DFT results

| Crystal | Symmetry | Theory | Result |
|---|---|---|---|
| double perovskite Sr2CrSbO6 | C2/m | r2SCAN+U | single-crystal elastic constant C46 11.8 GPa |
| vanadium sulfide V7S8 | C2 | r²SCAN | (ρλ)_max (worst transport axis) 97.4 ×10⁻¹⁶ Ω m² |